DFT results

With HSE06, we obtain for a potassium-on-germanium substitution (K_Ge) in zinc-blende GeSi (space group No. 216) a nearest-neighbor K-Si distance (charge state -1) of 2.77 Å and a K off-site displacement, q = -1 of 1.38 Å.